DFT results

- Si(100)-(2×1), with one NH2 and one H on each dimer, and every NH2 on the same side of the row, Cl atom (in ClMoO2; bonded to Mo) of the adsorbed product of the step N-H* + MoO2Cl2 → N-MoO2Cl* + HCl, coverage 0.85 per nm²: r2SCAN ΔSCF on r2SCAN+rVV10 geometries (remark: its lab check passed, but had no case like this; the product may have lower forms; less sure, as electrons probably drifted into a level that the hole pulls down) Cl 2p3/2 XPS binding energy referred to the vacuum level of the surface before adsorption and calibrated to a single measured peak 203.66 eV
- hydroxylated (-111) surface of monoclinic HfO2 with 2.3 terminal and 2.3 bridging OH groups per nm², Cl atom (bonded to Si, and to Hf of the surface; Cl-Si 2.32 Å, Cl-surface Hf 2.68 Å) of intact adsorbed Si(nPr)Cl3, θ = 0.76 nm⁻²: HSE06 ΔSCF on r2SCAN+rVV10 geometries (remark: its lab check passed, but had no case like this; at best metastable, as a reacted form is lower) Cl 2p3/2 XPS binding energy referred to the vacuum level of the surface before adsorption and calibrated to a single measured peak 203.91 eV
- Mo(110)-(2×1)-O (θ = 1/2, 3-fold hollow sites), Cl atom (bonded to 3 Mo of the surface) of reacted HCl (split into Cl (on Mo) and H (on Mo)), θ = 0.89 nm⁻²: PBEsol ΔSCF on r2SCAN+rVV10 geometries (remark: other products may be lower) Cl 2p3/2 core-level binding energy relative to EF (calibrated against one experimental peak) 198.99 eV
- clean surface of Al2O3 in the amorphous phase, Cl atom (bonded to Hf; Cl-Hf 2.36 Å) of intact adsorbed HfCl4, θ = 0.90 nm⁻²: HSE06 ΔSCF on r2SCAN+rVV10 geometries (remark: its lab check passed, but had no case like this; one small patch, and a learned potential made the glass; at best metastable, as a reacted form is lower) Cl 2p3/2 XPS binding energy referred to the vacuum level of the surface before adsorption and calibrated to a single measured peak 204.71 eV
- adsorbate-free Ru (0001) facet, Cl atom (in Cl3Ti; bonded to Ti, and to 2 Ru of the surface) of the adsorbed product of the step TiCl4 → TiCl3* + Cl*, θ = 0.99 nm⁻²: r2SCAN ΔSCF on r2SCAN+rVV10 geometries (remark: its lab check passed, but had no case like this; the product may have lower forms) Cl 2p3/2 core-level binding energy relative to EF (calibrated against one experimental peak) 199.14 eV
- OH-terminated α-cristobalite SiO2(101) bearing 4.9 single Si–OH groups per square nanometer, Cl atom (in Cl3HMoS; bonded to Mo; one of 3 alike) of the adsorbed product of the step O-MoCl4* + H2S → O-MoCl3(SH)* + HCl (earlier: MoCl5 binds at O-H and loses Cl as HCl), θ = 0.61 nm⁻²: r2SCAN ΔSCF on r2SCAN+rVV10 geometries (remark: its lab check passed, but had no case like this; the product may have lower forms) Cl 2p3/2 XPS binding energy referred to the vacuum level of the surface before adsorption and calibrated to a single measured peak 204.86 eV
- p(2×2)-O/Ir(111) (0.25 ML, fcc hollow), Cl atom (bonded to Hf, and to Ir of the surface; one of 2 alike) of intact adsorbed HfCl4, θ = 0.98 nm⁻²: PBEsol ΔSCF on r2SCAN+rVV10 geometries (remark: its lab check passed, but had no case like this) Cl 2p3/2 core-level binding energy relative to EF (calibrated against one experimental peak) 198.39 eV